DFT results

According to HSEsol, a defect pair of substitutional La on the Hf site and substitutional Ti on the Hf site in zircon-type HfSiO4 (ground-state structure at each charge state q) (remark: the supercell may bias an open shell's anisotropy; not checked against measurements) has a lowest principal value of the elastic dipole tensor for q = +1, E_F = E_VBM (positive = expansive) of 14.1 eV, an elastic dipole tensor, middle principal component, q = +1, E_F at VBM, positive if the defect expands the lattice of 15.9 eV and a P_max(q = +1, E_F = E_VBM), largest eigenvalue of the elastic dipole tensor (positive = expansion) of 26.1 eV.
At the ωB97M-V//ωB97X-D3(BJ) level, the gas-phase dissociation LaCl2(OSiMe3) → LaCl2 + OSiMe3 (remark: not checked against measurements) shows a bond dissociation energy at 0 K of 5.82 eV.
According to rev-vdW-DF2, a single Bi adatom on clean NiSi(010) (Pnma setting with b as the shortest axis) (remark: the same calculation in r2SCAN+rVV10 missed its lab check on barriers; probably depends on the cell's size; the thin slab distorts; the surface is metastable, as it has a lower form) has an E_a for hopping along the fast-diffusion direction of 0.444 eV.
At the r²SCAN+rVV10 level, the reaction Si-O + CH3OH → Si-OCH3 + H-O of one molecule with one Si-O bond in porous organosilicate glass (SiCOH) with a CH3:Si ratio of 2:3 (Si27C18O45H54 model) (product structure for one 1.62 Å bond taken as typical, between an attacked Si with 3 O and 1 C nearest neighbours and a leaving O with 2 Si at 150° to the bond) (remark: the glass is a bond-switching model) shows a Bader charge on Si at the site of attack of 3.14 e, a Bader charge q(O) of the leaving atom of -1.50 e, a Bader effective charge of the O atom originating from the molecule of -1.38 e and a Bader charge on the transferred H atom of 0.68 e.
At the HSE06-D3(BJ)//r²SCAN+rVV10 level, the reaction Cd* + F* + Sn(acac)2(g) → Cd(acac)* + SnF(acac)(g) at a top Cd atom (originally bonded to 7 F) on CdF2(111) (1.50 nm² cell) (remark: not checked against measurements) shows a reaction energy of the ligand's uptake of -0.32 eV.
At the HSE06 level, substitutional Au on the Si site in 3C-SiC in F-43m (ground-state structure at each charge state q) (remark: the spin is unsure; not checked against measurements) shows a relaxation volume of the defect with charge 0 of 8.6 Å^3, a formation energy sensitivity to equibiaxial tensile strain in the (001) plane for the defect with charge 0, ∂E_form/∂ε of -165 meV/% and a dE_f/dε (uniaxial stress ∥ [110], tensile ε > 0, q = 0) of -87 meV/%.
According to optB88-vdW//rev-vdW-DF2, AlI3 on dmap-precovered (2.2 nm⁻²) Al-terminated θ-CuAl2(001) (1.83 nm² cell, dmap: 1-dimethylamino-2-propoxide) (remark: the same calculation in rev-vdW-DF2 missed its lab check on clean surfaces; the surface itself rearranges; an adsorbed state may be short-lived; the clean surface's cell may differ in width) has an adsorption energy penalty vs. the clean surface (positive = weaker binding) of -0.02 eV.
According to RPBE ΔSCF on r²SCAN+rVV10 geometries, a C atom (bonded to H and 2 C; one of 2 alike) of intact adsorbed CoCp(CO)2 on clean Al(111) surface (θ = 0.91 nm⁻²) (remark: its lab check passed, but had no case like this; partly dissociated, with a bond stretched by over 18%) has an E_B(C 1s) (E_F = 0, calibrated to one experimental line) of 283.80 eV.
At the HISS level, the S-for-N substitution at a threefold N bonded to three Ga, close to the interface between Si3N4 and the polar faces of GaN (in the GaN, 1.0 Å away from interface 2 with Si3N4, nitrogen face (000-1)) (remark: one site in one model; the carrier is trapped on other atoms nearby; the same calculation in HSE06 missed its lab check) shows a thermodynamic charge-state transition energy (+2/+1) from the valence band top of GaN of 0.84 eV.
At the LAK on r²SCAN geometries level, an In atom (bonded to 4 O and 1 H; to 4 O without the defect; 1.94 Å from the defect) at an O vacancy holding one H (charge +1; as H on metal; the missing O was bonded to 2 In and 1 Ga; nearest metals In at 2.0 Å, Ga at 2.0 Å, In at 2.1 Å, Ga at 3.2 Å and Zn at 3.6 Å) in non-crystalline In–Ga–Zn oxide with [In]:[Ga]:[Zn] = 2:1:2 (remark: such values missed their lab check, which had only other elements; a learned potential made the glass; includes a lasting rearrangement of the glass) shows a ¹¹⁵In quadrupole coupling C_Q (eQV_zz/h) of 268 MHz.
According to transition-state theory on RPBE with PBEsol's prefactor, a single Co adatom on Rh(110) (remark: the same calculation in r2SCAN+rVV10 missed its lab check on barriers; the prefactor is assumed, and may be tenfold off) has a Γ_ex per path for adatom exchange with a surface atom at 25 °C of 2.4 s⁻¹, a Γ_ex per path for adatom exchange with a surface atom at 100 °C of 600 s⁻¹, a Γ_ex per path for adatom exchange with a surface atom at 250 °C of 330000 s⁻¹ and a Γ_ex per path for adatom exchange with a surface atom at 400 °C of 1.1e+07 s⁻¹.
According to r²SCAN+rVV10 with HSE06 band edges, interstitial Na in rock-salt PbSe in Fm-3m (with the pure elements as reservoirs) (remark: a lower state may be missing; not checked against measurements) has a formation energy for E_F in the middle of the band gap of -0.30 eV and a most stable charge state with the Fermi level at midgap of 1 e.
At the r²SCAN level, NiAl3 in Pnma (cementite structure with lattice parameters c < a < b, shear on the (110) plane in the [001] direction, remaining stresses relaxed to zero) (remark: past the peak, where the crystal may have given way) shows a length of the most stretched Al–Al bond at 13.6% shear strain of 3.480 Å.
According to ωB97X-D3(BJ), the transition state of the gas-phase ligand exchange Ir(acac)3 + BH3 → IrH(acac)2 + BH2OC(CH3)(CHC(CH3)(O)) (singlet path, step 1 of 2; acac: acetylacetonate) has a r(Ir–O) of the scissile bond of 2.06 Å, a Mayer bond order of the reaction's scissile Ir–O bond of 0.55, a r(B–H) of the scissile bond of 1.23 Å, a Mayer bond order of the reaction's scissile B–H bond of 0.83, an Ir–H distance (bond formed in the reaction) of 2.28 Å and a Mayer bond order for the iridium–hydrogen bond established in the course of the reaction of 0.14.
At the PBEsol ΔSCF on r²SCAN+rVV10 geometries level, a C atom (bonded to 3 H and C) of intact adsorbed HNEtMe on Ru(0001) with one hcp-bound O atom per four top-layer Ru atoms (2×2 periodicity) (θ = 0.99 nm⁻²) (remark: not checked against measurements; the hole is probably overscreened in this small cell) shows a core-level C 1s binding-energy shift (relative to C bonded to 3 H and C in gaseous HNEtMe, after adding the adsorbate-free surface's work function) of -0.10 eV.
At the HSE06 on r²SCAN geometries level, an O atom (bonded to 2 In and 1 Zn; 3.56 Å from the defect) at an O vacancy (charge +2; the missing O was bonded to 2 In and 1 Ga; nearest metals Ga at 2.1 Å, In at 2.3 Å, In at 3.2 Å, In at 3.2 Å and Zn at 4.0 Å) in amorphous InGaZnO4 with a low mass density of 4.75 g cm⁻³ (remark: such values missed their lab check; a learned potential made the glass; includes a lasting rearrangement of the glass) shows a C_Q (e²qQ/h) of ¹⁷O of 3.88 MHz.